At the ωB97M-V/SMD//B3LYP-D4 with no outer waters level, the aqueous conversion of [Ce(C7H3NO4)(H2O)6]⁺ (capped square antiprismatic, doublet, ligand bound by 2 carboxyl O and 1 ring N) to [Ce(C7H3NO4)(H2O)5]⁺ (dodecahedral, doublet, ligand bound by 2 carboxyl O and 1 ring N) (balanced by liquid water; ligand, in any protonation state: dipicolinate) (remark: not checked against measurements) shows a ΔG°(25 °C) of 3.9 kJ/mol.
According to r2SCAN on HSE06 geometries, a copper–gallium defect pair (Cu_i–Ga_Al) in α-Al2O3 in R-3c (charge +3, spin 1, about C1 symmetry, nucleus: O with 1 Cu at 1.90 Å, 3 Al at 1.90 to 2.11 Å and 1 Ga at 2.20 Å, 1.9 Å from the atom with the most spin) (remark: in a test radical the isotropic part was over 25% off the all-electron value) has a ¹⁷O A_iso of -21.6 MHz and a ¹⁷O anisotropic HFCC A_aniso (A∥ = A_iso + 2A_aniso) of -15.5 MHz.
At the r2SCAN+rVV10 level, an adsorbed Ti monomer on compressively strained Cu(100) (1.5%, biaxial) (remark: not checked against measurements) shows a hopping diffusion barrier E_hop along the lowest-barrier direction of 0.361 eV.
According to HSE06 on r2SCAN geometries, an O atom (bonded to 4 In; 3.65 Å from the defect) (the lower in coupling of 2 such) at interstitial H (charge -1; as a hydroxyl; nearest metals In at 2.5 Å, In at 2.6 Å, In at 2.6 Å, In at 2.7 Å and In at 3.0 Å) in amorphous In2O3 (remark: such values missed their lab check; a learned potential made the glass; it may ionize in a larger cell; metals trap two of the electrons, and in HSE06 such forms are almost never as stable as charge +1; includes a lasting rearrangement of the glass) has a ¹⁷O quadrupole coupling C_Q (eQV_zz/h) of -3.61 MHz.
At the PBEsol on rescaled r2SCAN geometries level, (111) cleavage through a layer of substitutional Te on Rh sites in Rh in Fm-3m (Te areal density 4.0 nm⁻², i.e. 1 per 4 in-plane primitive cells, uncharged cell, interlayer spacing 2.19 Å at the cut) (remark: the same calculation in r2SCAN missed its lab check) shows a change in relaxed cleavage energy per tellurium atom (energy of segregation from the crystal to the cleaved surface, negative means embrittlement) of -1.89 eV and a relative change in relaxed cleavage energy compared with the pristine crystal of -24.9 %.
At the hybrid DFT (HSE06) level, a Zr atom (bonded to 6 O at 2.07 to 2.59 Å; 2.0 Å from the defect's centre; 6.1 Å into the orthorhombic Hf0.5Zr0.5O2 from the interface) at an O vacancy (charge -2; 4.5 Å into the orthorhombic Hf0.5Zr0.5O2 from the interface) in a stack of o-Hf0.5Zr0.5O2(100) on a-SiO2 (remark: one small model of the interface; the alloy is an ordered stand-in) shows a net charge on Zr from ground-state IAO population analysis of 1.13 e.
According to PBEsol + harmonic transition-state theory on rescaled r2SCAN geometries and vibrations, oxygen hopping between interstitial positions in NbB2 in P6/mmm (highest-D direction, (001) in-plane) (remark: not checked against measurements; the real crystal is probably full of vacancies, unlike this ideal one; most of the impurity would be trapped at vacancies, so a measured diffusivity would be lower) has a log₁₀ D (D in m²/s) at 100 °C of -18.4, a log₁₀ D (D in m²/s) at 400 °C of -13.3, a log₁₀ D (D in m²/s) at 800 °C of -10.9, an effective activation energy of diffusivity, −kB d(ln D)/d(1/T), at 400 °C of 0.86 eV and a log₁₀ of the diffusivity prefactor in m²/s at 400 °C of -6.9.
According to DFT (r2SCAN), the Mn_Cu-H_i pair in CuAl2 in I4/mcm (θ structure, 96-site cell, d = 4.38 Å, no host atom neighbouring both, H with 2 Al neighbours) (remark: the functionals find different magnetic states) has a Mn magnetic moment of 2.82 μ_B and a H magnetic moment of 0.00 μ_B.
According to DFT (PBEsol), Mn_3 on bare β-Mo2N-type tetragonal W2N(001) (putative global minimum, including any reaction with the surface) (remark: the same calculation in r2SCAN+rVV10 missed its lab check; it reacts with the surface, and a lower structure may well be missing; the surface is metastable, as it has a lower form) has an energy released per atom when isolated adatoms aggregate into the cluster (positive if exothermic) of 0.11 eV and an average energy per atom needed to remove all atoms of the cluster from the surface to vacuum as free atoms of 4.61 eV.
According to r2SCAN+rVV10, the ligand transfer F* + Sn(acac)2 → acac* + SnF(acac), which hands acac to a top Zr atom (originally bonded to 5 F and 3 O) on surface-fluorinated monoclinic ZrO2(-111) (F coverage: 18.0 atoms/nm²) (cell area 1.33 nm²) (remark: not checked against measurements; the starting site has a lower form; the surface is metastable, as it has a lower form) has an energy of the deepest minimum found relative to the separated reactants of -2.62 eV and an energy change from the most tightly bound state found to the separated products of 1.94 eV.
At the hybrid DFT (HSE06) level, a calcium-on-boron substitution (CaB) in c-BP (remark: not checked against measurements) shows a highest stable defect charge state of 1 e and a lower end of the stable charge-state range of -1 e.
According to rev-vdW-DF2, AlCl3 coadsorbed with a pre-existing acetylacetonate adlayer (2.4 acac per nm²) on an Al/Ni-terminated NiAl(110) slab (1.64 nm² cell, acac: acetylacetonate) has a q_Bader(ads) of -0.36 e, a change in work function due to adsorption of 0.50 eV and a highest harmonic vibrational frequency of the adsorbate of 443 cm⁻¹.
According to r2SCAN+rVV10, the band of the rock of CH3 bonded to N (mixed with the rock of CH3 bonded to C; rock of CH2 bonded to C and N; the higher in wavenumber of 2 such; one mode per cell) at the reacting site after the step Ge-H* + Hf(NEtMe)4 → Ge-NEtMe* + HfH(NEtMe)3 on H-terminated Ge(100)-(2×1) (one H per dimer atom) (simulation cell of 1.3 nm²) (remark: the product may have lower forms) has a weight of the assigned motion in the band of 38 %.
At the r2SCAN ΔSCF on r2SCAN+rVV10 geometries level, a surface Ti atom (bonded to 5 O, and to O of the adsorbate; 2.6 Å below the adsorbate-free surface's top heavy atom) beside intact adsorbed MeOH on chlorinated rutile TiO2(110), with 2.6 terminal Cl and 2.6 bridging Cl per nm² (coverage 0.87 per nm²) (remark: its lab check passed, but had no case like this; the substrate's Ti line converged slowly; less sure for a transition metal in a compound) shows a Ti 2p3/2 XPS shift due to initial-state effects, measured from the substrate's own peak of 0.06 eV.
At the hybrid DFT (HSE06) level, the tungsten interstitial (W_i) in zinc-blende BN (neutral charge state) (remark: from a small supercell, whose images affect the defect strongly) shows a shortest W–B interatomic distance of 1.89 Å, a k_stretch(W–B) for the nearest B of 30.7 eV/Å², a W–B distance (2nd to 3rd nearest B atoms) of 1.93 Å, a k_stretch(W–B) for the 2nd–3rd closest B atoms to W of 24.3 eV/Å², a W–B distance (4th nearest B atom) of 1.96 Å and a k_stretch(W–B) for the 4th nearest B of 20.4 eV/Å².
According to rev-vdW-DF2, the reaction Ir(MeCp)(chd)* → Ir(cyclo[CH2CHCHCHCHCH])(MeCp)* + H* on Ir(211) precovered with 1.6 (MeCp) per nm² (1.82 nm² cell, chd: 1,3-cyclohexadiene) (remark: this method missed its lab check on clean surfaces' barriers; an adsorbate's ring lies on the surface, and has nearly left its metal) has a forward activation barrier from the adsorbed reactant of 0.89 eV.
At the ωB97X-D3(BJ) level, the gas-phase protolysis Nb((CH3)3CN)(N(CH3)2)3 + CH3CH(CH3)OH → Nb(CH3CH(CH3)O)((CH3)3CN)(N(CH3)2)2 + HN(CH3)2 shows a first reactant's reacting Nb–N bond length of 2.00 Å, a Mayer bond order in reactant 1 of the Nb–N bond involved in the reaction of 0.85, a q_Hirshfeld(Nb) in the first reactant of 0.78 e, a reacting H-O bond distance in reactant 2 of 0.96 Å and a Mayer bond order in reactant 2 of the H–O bond involved in the reaction of 0.98.
According to DFT (r2SCAN), the carbon self-interstitial neighboring a vanadium-on-silicon substitution in 4H-SiC (4H polytype, charge -1, on the Si site with 4 C at 1.88 to 1.89 Å and the C site with 4 Si at 1.89 Å, atom: C with 1 C at 1.39 Å and 1 V at 1.63 Å, part of the defect) has a net Bader charge on C in the ground state of -0.75 e.
At the transition-state theory on RPBE//r2SCAN+rVV10 level, the reaction OH* → O* + H* (ligand's decomposition on a metal; following H2O → OH* + H) on clean aluminum (111) surface (surface supercell of 1.10 nm²) (remark: not checked against measurements) shows a base-10 logarithm of the barrier-crossing rate constant in s⁻¹ at 100 °C of 2.9, a base-10 logarithm of the barrier-crossing rate constant in s⁻¹ at 200 °C of 5.0, a base-10 logarithm of the barrier-crossing rate constant in s⁻¹ at 300 °C of 6.4 and a base-10 logarithm of the barrier-crossing rate constant in s⁻¹ at 400 °C of 7.4.
According to rev-vdW-DF2, the elementary step SiCl4* → SiCl3* + Cl* on the Si termination of NiSi2(111) at 15.6 nm⁻² Ni precoverage (A = 1.15 nm²) (remark: this method missed its lab check on clean surfaces' barriers; DFT didn't follow the whole path) has a forward activation barrier from the adsorbed reactant of 0.30 eV, a reverse activation energy relative to the separately adsorbed products of 1.35 eV and a saddle-point energy with respect to the gaseous reactant of -0.57 eV.
According to HSE06 on r2SCAN geometries, a Zn atom (bonded to 4 O; to 5 O without the defect; 2.20 Å from the defect) at interstitial H (charge -1; as a hydroxyl; nearest metals Zn at 2.2 Å, Zn at 2.2 Å, Zn at 2.6 Å, In at 2.7 Å and In at 2.9 Å) in amorphous indium zinc oxide with an atomic In:Zn ratio of 1:2 (remark: such values missed their lab check; a learned potential made the glass; it may ionize in a larger cell; metals trap two of the electrons, and in HSE06 such forms are almost never as stable as charge +1; the sign means little, as η is near 1) has a ⁶⁷Zn quadrupolar coupling constant C_Q of 21.2 MHz.
At the ωB97M-V/C-PCM//B3LYP-D4 level, Si–O bond cleavage by HF in the low-k organosilicate cluster model Si(CH3)F2-OSiH3 in aqueous solution (3 extra explicit H2O, [etchant] = 1 M, associative alternative to the lowest pathway found) (remark: this method missed its lab check) shows a Gibbs energy of activation at 25 °C taken as the largest increase from the reactants or any preceding minimum of 62.4 kJ/mol.
At the DFT (r2SCAN) level, an O atom (bonded to 1 Ga and 3 Zn; 3.20 Å from the defect) at interstitial H (charge -1; as a hydroxyl; nearest metals Zn at 2.4 Å, Zn at 2.4 Å, Zn at 2.7 Å, Zn at 2.9 Å and Ga at 3.3 Å) in amorphous gallium zinc oxide with an atomic Ga:Zn ratio of 1:2 (remark: not checked against measurements; a learned potential made the glass; metals trap two of the electrons, and in HSE06 such forms are almost never as stable as charge +1; includes a lasting rearrangement of the glass; without the cell's charged background, about 0.2 eV higher per unit of positive charge; with the core hole its sign may differ) shows an initial-state chemical shift of the O 1s binding energy from its mean in the defect-free film of 0.06 eV and an O 1s binding energy shift in the initial-state approximation, relative to the same atom without the defect of -0.26 eV.
At the HSE06 on r2SCAN geometries level, an O atom (bonded to 3 In and 1 Ga; 3.82 Å from the defect) at an O vacancy holding one H (charge +1; as H on metal; the missing O was bonded to 3 In; nearest metals In at 2.0 Å, In at 2.5 Å, In at 3.2 Å, In at 3.3 Å and Ga at 3.5 Å) in amorphous phase of In-Ga-Zn-O with 3:2:1 cation stoichiometry (remark: such values missed their lab check; a learned potential made the glass) shows a ¹⁷O quadrupole coupling C_Q (eQV_zz/h) of 3.29 MHz.
According to PBE0-D3(BJ)/SMD//B3LYP-D4, the aqueous oxidation of the Si-H bond of Si(SiH3)(OH)2-H (a cluster model of silicon) by H2O2 with HF (3 further explicit waters, etchant at 1 mol/L, its parts already together, multistep oxidation) (remark: this method missed its lab check) has a ΔG of the reactant complex vs. separated reactants (25 °C) of 7.1 kJ/mol, a free energy of TS1 with respect to the isolated reactants at 25 °C (Si–O formation with 2 H transfers) of 60.5 kJ/mol, a ΔG(INT) vs. separated reactants (adduct, 25 °C) of 58.4 kJ/mol, a Gibbs energy of the second transition state relative to the separated reactants, H–O forms, Si–H breaks, O–O breaks and 2 H transfers, 25 °C of 88.1 kJ/mol and a Gibbs free energy change from the separated reactants to the product complex at 25 °C of -457.6 kJ/mol.
At the r2SCAN on r2SCAN+rVV10 geometries level, the reaction Sn-O + NH3 → Sn-NH2 + H-O of one molecule with one Sn-O bond in a-ZnSnO3 (single representative site, r(Sn–O) = 2.03 Å, 6 O on the attacked Sn, 1 Zn + 2 Sn on the leaving O, angles to the bond 106°/128°) (remark: barely checked against measurements; a learned potential made the glass; other bonds change too; probably about 0.2 eV too low, to judge by coupled cluster on molecules; the search is unsure in glasses with a metal; includes the molecule's move from another atom, where it may react more easily; a higher saddle may lie on the way) shows an activation energy relative to the molecule's lowest-energy state next to the bond of 1.28 eV.
At the PBEsol on rescaled r2SCAN geometries (VASP) level, Ca on Au's site at the coherent twin boundary on (111) in Au in Fm-3m (remark: not checked against measurements) shows an E_seg at the site nearest the fault plane, negative for binding of -0.010 eV and a ΔE_seg (most favorable site near the fault, negative = segregation favored) of -0.019 eV.
At the B2GP-PLYP-D3(BJ)//ωB97X-D3(BJ) level, gaseous Mn(NH2)(CO)3 (name: amidotricarbonylmanganese) (remark: not checked against measurements; the double hybrid and the other functionals disagree; spin-contaminated) shows an adiabatic EA of 0.66 eV and an anion vertical detachment energy of 0.98 eV.
At the r2SCAN + T-matrix and Boltzmann transport level, a tin-on-zinc substitution (SnZn) in cubic ZnTe (neutral, off-site Sn, vacancy–interstitial-like, defect concentration 1×10²⁰ cm⁻³) (remark: this method missed its lab check) shows a phonon thermal conductivity at room temperature with the defect's mass mismatch but unchanged force constants of 16.4 W m-1 K-1 and a LTC at room temperature with the defect modelled solely by changes in interatomic force constants of 8.62 W m-1 K-1.
At the DFT (r2SCAN) level, a freestanding 0.73 nm thick membrane with (100) surface orientation, made of PtAl in P213 (6 atomic layers thick, Al/Pt termination on both sides, each cut 0.92 Å above the adjacent Al/Pt layer, ordered Cl adsorption on the top side at a coverage of 4.2 atoms/nm²) (remark: this method missed its lab check on elements' work functions) shows an average work function of the top and bottom surfaces of 5.15 eV.
According to CCSD(T)//ωB97X-D3(BJ), the gas-phase protolysis SiH(CH3)(OH)2 + H2O → SiH(OH)3 + CH4 has a heat of reaction ΔH at 298 K of -115.2 kJ/mol.
According to r2SCAN+rVV10, the reaction B-O + CH3OH → B-OCH3 + H-O of one molecule with one B-O bond in borophosphosilicate glass with three B and two P to 14 Si (modelled as Si28B6P4O75) (at one 1.35 Å bond picked for a low product, with the attacked B bonded to 3 O, and the leaving O to 1 B and 1 Si at an angle of 155° to the bond) (remark: the glass is a bond-switching model; a higher saddle may lie on the way) has a ΔZPE‡ relative to the separated gas molecule and glass host of -0.04 eV.